Simulation summary

La2ScTaO7 (space group Imma), neutral Ta vacancy, Ta-rich by DFT-r2SCAN → formation energy E_f 16.11 eV